| compound | case | theory | remark | result |
|---|---|---|---|---|
| hydroxylated α-cristobalite SiO2(101) (single silanols, 4.9 OH/nm²) | band of the antisymmetric Mo-Cl stretch of Cl bonded to Mo (one mode per cell) at the reacting site before the step O-MoCl4* + N2H4 → O-MoCl3(NHNH2)* + HCl (earlier: MoCl5 binds at O-H and loses Cl as HCl), 1.6 nm² cell | GGA-PBEsol | - | average length of the stretching bonds 2.236 Å |
| β-Si3N4(0001) with respective NH2 and NH surface densities of 6.0 and 6.0 nm⁻² | reaction N-Zr(C5H5)(NH2)(NMe2)* + NH3 → N-Zr(C5H5)(NH2)2* + HNMe2 (co-reactant's ligand exchange; following N-H* + ZrCp(NMe2)3 → N-Zr(C5H5)(NMe2)2* + HNMe2 and then N-Zr(C5H5)(NMe2)2* + NH3 → N-Zr(C5H5)(NH2)(NMe2)* + HNMe2; the grafted Zr is bonded to one NH of the surface), 1.50 nm² cell | transition-state theory on rev-vdW-DF2//r2SCAN+rVV10 | r2SCAN+rVV10 missed its lab check on barriers | log10 of the reaction rate per free site (s⁻¹) from the gas phase at 1 Torr and 100 °C -4.8; log10 of the reaction rate per free site (s⁻¹) from the gas phase at 1 Torr and 200 °C -3.2; log10 of the reaction rate per free site (s⁻¹) from the gas phase at 1 Torr and 300 °C -2.1; log10 of the reaction rate per free site (s⁻¹) from the gas phase at 1 Torr and 400 °C -1.4; log10 of the first-order rate constant in s⁻¹ for barrier crossing from the adsorbed state at 100 °C 1.1; log10 of the first-order rate constant in s⁻¹ for barrier crossing from the adsorbed state at 200 °C 3.5 |